Calculations on SiSeS [P3221] with r²SCAN with the gap of HSE06, with independent particles yield a film's extinction coefficient k at 193 nm of 1.15 and a film's refractive index n at 193 nm of 2.24.
Calculations on InGaAs2 [I-42d] (temperature: 300, bands: hse06, carriers: holes, doping: 19) with strained cells' stresses (r²SCAN+rVV10) yield a longitudinal modulus, as AMSET was given it of 116 GPa.
Calculations on MgCu4Sb2 [#123] with r2SCAN yield a formation energy of 0.06 eV per atom.
With r2SCAN, we obtain for the (102) surface of MgGa2SiN4 [I-42m] a surface energy of 2.19 J/m².
With r²SCAN+rVV10, we obtain for Sc3PS3 [#221] a magnetic moment of 0.00 μB per atom.
With r2SCAN, we obtain for the (1 1 0) surface of iron ditelluride [#205] a work function of 4.99 eV.
Calculations on Zn2SiS2 [#160] (temperature: 300) with r2SCAN yield a lattice thermal conductivity along c at 300 K by the Boltzmann equation in r2SCAN of 18.35 W/(m K).
Calculations on CuAuSiTe3 [#9] with r2SCAN yield a theoretical band gap of 0.40 eV.
Calculations on TeSe2 [#166] with HSE06 yield a theoretical least direct gap of 0.43 eV.
Calculations on V4S7 [#147] with r2SCAN yield a theoretical band gap of 0.00 eV.
Calculations on LaPdO2 [#140] (non-spin-polarized) with r2SCAN yield a density of 7.57 g/cm³, a cohesive energy of 5.62 eV/atom and a states at Fermi level of 0.276 per eV per atom.
With r2SCAN, we obtain for Mg3Zr12N16 [#229] a volume of 12.0 Å³ per atom.
Calculations on CdAl2GeP4 [#121] with r2SCAN yield a density of 3.52 g/cm³, an energy above competing phases of 4 meV/atom and a cohesive energy of 3.66 eV/atom.
Calculations on Ca2Mg2(CN2)N2 [R-3m] with HSE06 yield a theoretical band gap of 4.06 eV.
Calculations on Ga7Ti2V7O32 [#1] with r2SCAN yield a shear modulus of 82 GPa and a Young's modulus of 211 GPa.
With r2SCAN, we obtain for VMnCo2Sb2 [#115] a magnetic moment of 0.67 μB per atom.
With r2SCAN, we obtain for Na2Pt3Sb [#166] a formation energy of -0.51 eV per atom.
With r2SCAN, we obtain for ZnAlB6 [#64] a volume of 9.4 Å³ per atom.
With Meep, on r²SCAN+D4 with the gap of HSE06, we obtain for Li2Ag4Te3 [#14] a wire-grid extinction ratio at 248 nm of 30.5 dB and a wire-grid transmittance at 248 nm of 45 %.
Calculations on Sc2SbTe [#51] with r²SCAN+rVV10 yield a magnetic moment of 0.00 μB per atom.
With HSEsol, we obtain for TiV2O6 [#38] an electronic permittivity of 6.80, a lowest optical vibration at Γ of 68 cm⁻¹, a highest vibration at Γ, with the longitudinal shift of 907 cm⁻¹, a mean frequency of the polar vibrations of 108 cm⁻¹ and a largest principal refractive index of 2.66.
With r2SCAN, we obtain for the (110) surface of fluorite-type PtAl2 [Fm-3m] a work function of 4.58 eV.
Calculations on FeCoNi2 [#63] with phonons alone in PBEsol, with the spins held in order, at 300 K yield a phonon-limited mean free path of electrons at 300 K of 59.2 nm and a phonon-limited resistivity at 300 K of 2.69 μΩ cm.
With isotropic Eliashberg theory in r²SCAN, we obtain for Mg2AgB3 [Cmcm] a superconducting temperature by isotropic Eliashberg theory in r2SCAN of 0.6 K.